Compound  System  Method  Remark  Result
a-InGaZnO (In:Ga:Zn = 1:1:4)  O atom (bonded to 1 Ga and 2 Zn; 2.59 Å from the defect) at an O vacancy holding one H (charge -1; as H on metal; the missing O was bonded to 1 In and 2 Zn; nearest metals Zn at 1.6 Å, Zn at 1.8 Å, In at 1.8 Å, Zn at 2.8 Å and In at 2.9 Å)  HSE06 on r²SCAN geometries  such values missed their lab check; a learned potential made the glass; metals trap two of the electrons, and in HSE06 such forms are almost never as stable as charge +1  ¹⁷O quadrupole coupling C_Q (eQV_zz/h) 4.36 MHz
elementary step H2O2_ad → 2 OH_ad on Mo(110) with a Cl precoverage of 8.9 × 10¹⁴ atoms/cm²  1.12 nm² cell  r²SCAN+rVV10//rev-vdW-DF2  not checked against measurements; an adsorbed state may be short-lived; only a state on top of the layer, and a chemisorbed one may have been missed; the layer rearranges into a higher form than its reference, and a lower one may exist  reaction energy with each species adsorbed separately -5.08 eV